{"compound": "cubic LiH (lithium hydride)", "space_group": "F-43m, no. 216", "method": "r2SCAN+rVV10", "total magnetic moment per atom [Bohr magnetons per atom]": 0.00}
{"compound": "rhombohedral yttrium copper telluride YCuTe2", "space_group": "R-3m, no. 166", "method": "r2SCAN+rVV10", "total magnetic moment per atom [Bohr magnetons per atom]": 0.00}